Calculated properties

TaNb6Au in Pm-3, cubic / PBEsol (remark: doubtful) / ρ(300 K) 128 uOhm cm
ZrRhAg2 in I4/mmm / PBEsol / ρ(300 K) 11 uOhm cm
NbAl in P4/nmm, tetragonal / r2SCAN / ρ(300 K) 32 uOhm cm
Pt (platinum) in P63/mmc, hexagonal / PBEsol / ρ(300 K) 17 uOhm cm; vs experiment: Pt (face-centered cubic, Fm-3m): resistivity 10.6 μΩ cm